TlSbP2Se6 (#4) / HSE06 / ε_∞: 8.13 / index of refraction (n): 2.85 / refractive index anisotropy (Δn): 0.214 / R (below E_g): 0.231 / electronic contribution to the polarizability: 45.4 Å³ per formula unit
Y3GeO7 (#20) / r2SCAN and HSE06 / maximum longitudinal piezoelectric coefficient e_33*: 0.07 C/m2 / maximum d_33 over all directions: 0.5 pC/N / maximum shear piezoelectric response d_shear: 2.4 pC/N / hydrostatic piezoelectric strain coefficient (magnitude): 0.0 pC/N / piezoelectric voltage constant g_33 maximized over crystal orientation: 3.0 mV m/N / largest electromechanical coupling k_t²: 0.0 %
InMg2AgSe4 (#8), at 300 K / r2SCAN+rVV10 / median mean free path Λ of thermal energy carriers: 6.2 nm / median speed of heat-carrying phonons: 1.5 km s⁻¹ / thermal-conductivity-weighted median phonon lifetime: 4.1 ps
monoclinic InVO4 (C2/m) / r2SCAN / ω_LO,max: 1054 1/cm